Computed values

## Ti₅N₂ [C2/c]
r²SCAN, from the optical spectrum results
Drude plasma frequency: 2.07 eV